Task: estimate the HISS result for a nitrogen atom occupying an oxygen lattice site in β-gallium(III) oxide (No. 12) (O site with 3 Ga ligands, mean bond length 1.91 Å, net spin moment 0 μB when the charge is +3 and 1 μB when it is +2, metastable geometry at charge +3) (remark: one charge is never the lowest (negative U); a lower electronic state was found; such values missed their lab check).
Answer: free-to-bound emission linewidth at 0 K (electron capture in charge state +3) 0.63 eV

Task: estimate the r2SCAN result for the fluorine–hydrogen complex (F_O–H_i) in m-hafnia (at the O site with 3 Hf neighbors (average distance 2.08 Å), spin moment 0 μB in the 0 charge state and 1 μB in the -1 charge state) (remark: one charge is never the lowest (negative U); one charge would lose its carrier to a band; the host also self-traps holes; such values missed their lab check).
Answer: PL band width W(0 K) for hole capture by the -1 state 0.53 eV

Task: estimate the r2SCAN result for a gold atom occupying a silicon lattice site in β-silicon nitride (N↑ − N↓ equivalent to 0 μB at q = -1 and 1 μB at q = -2, higher-lying local minimum at q = -2) (remark: the spin is unsure; such values missed their lab check).
Answer: free-to-bound emission linewidth at 0 K (electron capture in charge state -1) 0.49 eV and PL band width W(0 K) for hole capture by the -2 state 0.47 eV

Task: estimate the HISS result for a technetium atom occupying a silicon lattice site in 4H-silicon carbide (No. 186) (hexagonal Si site, spin moment 1 μB in charge state 0 and 0 μB in charge state -1) (remark: such values missed their lab check).
Answer: free-to-bound emission linewidth at 0 K (electron capture in charge state 0) 0.35 eV and PL band width W(0 K) for hole capture by the -1 state 0.36 eV

Q: What does HSE06 give for the vacancy–hydrogen complex (v_Ga–H_i) in GaN (gallium nitride) (net spin moment: 1 μB for charge -1, 0 μB for charge -2) (remark: such values missed their lab check)?
A: The free-to-bound emission linewidth at 0 K (electron capture in charge state -1) is 0.43 eV and the PL band width W(0 K) for hole capture by the -2 state is 0.34 eV.

Task: estimate the r2SCAN result for Ru on Al's site in α-Al2O3 (R-3c) (net spin 1 μB at charge -4 and 0 μB at charge -5) (remark: one charge is never the lowest (negative U); an unsure charge correction; such values missed their lab check).
Answer: PL band width W(0 K) for hole capture by the -5 state 0.68 eV

Task: estimate the HSE06 result for a vanadium atom occupying a silicon lattice site in quartz (silica) (No. 154) (net spin moment: 1 μB for charge 0, 2 μB for charge -1) (remark: such values missed their lab check).
Answer: free-to-bound emission linewidth at 0 K (electron capture in charge state 0) 0.69 eV and PL band width W(0 K) for hole capture by the -1 state 0.67 eV

Task: estimate the r2SCAN result for interstitial Tc in diamond cubic Si (Fd-3m) (net spin 1 μB at charge 0 and 2 μB at charge -1) (remark: such values missed their lab check).
Answer: free-to-bound emission linewidth at 0 K (electron capture in charge state 0) 0.05 eV and PL band width W(0 K) for hole capture by the -1 state 0.05 eV

Task: estimate the r2SCAN result for a rhodium atom occupying a gallium lattice site in InGaZnO4 (IGZO) (No. 10) (ordered cations, spin moment of 0 μB in the +2 charge state and 1 μB in the +1 charge state) (remark: a lower electronic state was found; one charge would lose its carrier to a band; such values missed their lab check).
Answer: free-to-bound emission linewidth at 0 K (electron capture in charge state +2) 0.48 eV

Q: What does DD-r²SCAN give for interstitial C in wurtzite AlN (P63mc) (net spin 1 μB at charge -1 and 0 μB at charge -2, in a metastable form at charge -2) (remark: such values missed their lab check)?
A: The PL band width W(0 K) for hole capture by the -2 state is 0.58 eV.

Q: What does HISS give for Mo on In's site in bixbyite In2O3 (Ia-3) (on the In site with 6 O neighbours at a mean 2.19 Å, net spin 1 μB at charge +2 and 2 μB at charge +1, in a metastable form at charge +2) (remark: the host also self-traps holes; such values missed their lab check)?
A: The PL band width W(0 K) for hole capture by the +1 state is 0.51 eV.

Task: estimate the HISS result for Te on O's site in monoclinic ZrO2 (P21/c) (on the O site with 4 Zr neighbours at a mean 2.21 Å, net spin 1 μB at charge +5 and 0 μB at charge +4, in a metastable form at charge +5) (remark: it has rearranged away from the named sites; one charge is never the lowest (negative U); an unsure charge correction; such values missed their lab check).
Answer: free-to-bound emission linewidth at 0 K (electron capture in charge state +5) 0.53 eV